{"formula": "Co3Ru4Al", "sg": "#229", "xc": "r2SCAN", "largest site-resolved magnetic moment [μB]": 2.29, "magnetization [T]": 1.24, "spin polarization ratio at the Fermi energy (absolute value) [%]": 18, "energy of the lowest non-ferromagnetic order relative to the ferromagnetic state [meV per magnetic atom]": 33}
{"formula": "NaFeAl4O8", "sg": "#10", "xc": "r2SCAN+U", "largest site-resolved magnetic moment [μB]": 3.88, "magnetization [T]": 0.00, "energy of the lowest non-ferromagnetic order relative to the ferromagnetic state [meV per magnetic atom]": -161}
{"formula": "Ti8VCr3Sn4", "sg": "#215", "xc": "r2SCAN", "G [GPa]": 54, "Young modulus [GPa]": 139}
{"formula": "MnBe3", "sg": "#59", "xc": "r2SCAN", "density ρ [g/cm^3]": 3.78, "energy above the lowest-energy combination of other phases [meV/atom]": 78, "cohesive energy (E_coh) [eV per atom]": 3.76, "electronic DOS g(EF) [per eV per atom]": 0.16}